DFT results

When CH$_2$NCCH* dissociation to CHCNCH* + H* at the (10$\bar{1}$1) surface of ruthenium is calculated with harmonic transition-state theory on r2SCAN+rVV10//rev-vdW-DF2 (remark: the same calculation in rev-vdW-DF2 missed its lab check on barriers), the log10(k$_1$/s⁻¹), forward step, T = 200 °C is 7.2, the log10(k$_1$/s⁻¹), forward step, T = 300 °C is 8.3, the log10(k$_1$/s⁻¹), forward step, T = 400 °C is 9.1, the log10(k$_{rev}$/s⁻¹) at 300 °C, per site at unit coverages is 6.7 and the log10 of the reactive sticking coefficient at 300 °C is 0.0.

When the reaction MoF2* → MoF* + F* on Mo(110) precovered with 6.2 I per nm² (1.12 nm² cell) is calculated with harmonic transition-state theory on RPBE//rev-vdW-DF2 (remark: the saddle has no imaginary mode on a rigid slab), the log10(k$_1$/s⁻¹), forward step, T = 200 °C is 7.3, the log10(k$_1$/s⁻¹), forward step, T = 300 °C is 8.3, the log10(k$_1$/s⁻¹), forward step, T = 400 °C is 9.0 and the log10(k$_{rev}$/s⁻¹) at 300 °C, per site at unit coverages is 6.9.